Computed values

* hydrogen interstitial (H_i) in low-density amorphous InGaZnO₄, density 4.75 g/cc, defect charge 0, Zn–H bond of 1.57 Å, H to nearest O 2.65 Å: DFT (r2SCAN) (remark: a learned potential made the glass) Bader charge of H -0.16 e